Simulation summary

Formula  Space group  System  Functional  Remark  Result
bixbyite In2O3  Ia-3  Mg on In's site next to N on O's site, in its lowest form at each charge  DFT (r2SCAN)  the supercell may bias an open shell's anisotropy; not checked against measurements  P_min (q = +2, E_F at VBM), lowest principal value of the elastic dipole tensor P_ij (P > 0 for expansion) 1.5 eV; second-largest principal value of the elastic dipole tensor P_ij at q = +2 with the Fermi level at the valence band edge (positive sign for expansion) 4.8 eV; largest principal value of the elastic dipole tensor in charge state +2 with the Fermi level at the VBM (positive for lattice expansion) 7.6 eV
interstitial nitrogen in an amorphous HfO2–amorphous SiO2 dielectric stack between TiN(001) electrodes, O-rich by 1.7 atoms per nm²  -  in the electrode's outer plane at interface 2 (with the amorphous SiO2), 8.6×10¹³ per cm²  hybrid DFT (HSE06)  one site in one model; only its sign was checked against measurements  ΔSBH for electrons (positive = increase in effective work function) 0.07 eV